Simulation summary

Formula; Space group; Theory; Elastic Debye temperature [K]
RbCrSe2; C2/c; SevenNet-0 (machine-learned potential); 108.4
AlGa₄InSb₆; Pmm2; PET-MAD-S 1.6 (machine-learned potential); 237.6